First-principles data

Ti2Li3O5 (C2/m) was studied in r2SCAN meta-GGA, where its density equals 3.70 g cm⁻³, its energy above the convex hull of competing phases equals 1 meV/atom and its cohesion energy equals 5.70 eV per atom.
Within HSE06 hybrid DFT, Al2BaSe2S2 (Fddd) is found to have a theoretical Eg^dir of 4.25 eV, a density of 3.56 g cm⁻³ and an energy above the convex hull of competing phases of 13 meV/atom.
Within r2SCAN meta-GGA, AgCuK2C4 (P4_2/mnm) is found to have a net spin moment of 0.0 μB per atom.
Within r2SCAN meta-GGA, LiBe4PSe3 (P3m1) is found to have a density of 3.33 g cm⁻³ and a cohesion energy of 3.77 eV per atom.